Benchmark for Ba2HoCu4O8 (Cmmm)

### Density
| source | value | notes |
|---|---|---|
| experiment | 6.7 g/cm³ | - |
| DFT-r2SCAN | 6.81 g/cm³ | calculated |